DFT results

r²SCAN run on P-4m2 phase of InAlP2 with germanium substituted for 3.12% of its aluminum atoms (3.4×10²⁰ dopants per cm³), ordered alloy, periodic dopants in charge state q = 0, undoped lattice parameters from r2SCAN, w/o SOC (remark: not checked against measurements) finished: total spin moment per impurity = 0.91 Bohr magnetons, local magnetization on Ge = 0.15 Bohr magnetons, local magnetic moment on the neighbors of Ge = 0.28 Bohr magnetons